r2SCAN on r2SCAN+rVV10 geometries predicts that one CO molecule in CH2-bridged OSG (SiCOH) with CH2 at 25% of the bridging sites (modeled as Si32C16O48H32) (one amorphous cell, at its Si7O7 ring bottleneck, nearest atom 2.46 Å from the center in the gas-free matrix, minimum penetrant–matrix distance C–O 2.69 Å) (remark: not checked against measurements; the glass is a bond-switching model) has an ETS − E_gas for permeation (TS: highest point of the easiest path through the glass, gas: free-gas reference state) of 0.58 eV and an energy barrier for diffusion along the easiest path through the glass (highest point minus lowest-energy site) of 0.66 eV. r2SCAN on r2SCAN+rVV10 geometries gives one N2 molecule in BPSG (Si28B6P4O75 model, Si:B:P = 14:3:2) (at one cell's bottleneck, in a ring of 5 Si, 1 B, 1 P and 7 O atoms, centred 2.26 Å from the nearest atom of the undisturbed glass, closest contact N to B 2.54 Å) (remark: not checked against measurements; the glass is a bond-switching model) an ETS − E_gas for permeation (TS: highest point of the easiest path through the glass, gas: free-gas reference state) of 0.96 eV and an energy barrier for diffusion along the easiest path through the glass (highest point minus lowest-energy site) of 0.96 eV. r2SCAN+rVV10 predicts that one HCl molecule in a-SiOC (9 at.% C, H-free, Si42C10O64 supercell) (at one supercell's bottleneck, ringed by 12 Si, 1 C and 11 O atoms and centred 2.72 Å from the nearest atom of the empty host, with a closest H–O contact of 1.94 Å) (remark: not checked against measurements; the glass is a bond-switching model; for the intact gas, which may also react with the glass; the top is approximate, as no saddle converged) has an ETS − E_gas for permeation (TS: highest point of the easiest path through the glass, gas: free-gas reference state) of -0.17 eV, an energy barrier for diffusion along the easiest path through the glass (highest point minus lowest-energy site) of 0.27 eV and a zero-point energy (ZPE) correction to the energy barrier for permeation of 0.06 eV. r2SCAN on r2SCAN+rVV10 geometries gives one NH3 molecule in Si30C10O55H30 supercell representing OSG (SiCOH) with 1 terminal methyl per 3 Si (at the bottleneck in one periodic cell, closest contact 1.85 Å between H of the gas and O of the glass, opening centred 2.13 Å from the nearest atom of the undisturbed structure) (remark: not checked against measurements; the glass is a bond-switching model; what the saddle joins is unconfirmed; a lower path may be missing; the top is approximate, as no saddle converged) an ETS − E_gas for permeation (TS: highest point of the easiest path through the glass, gas: free-gas reference state) of 0.31 eV and an energy barrier for diffusion along the easiest path through the glass (highest point minus lowest-energy site) of 0.58 eV.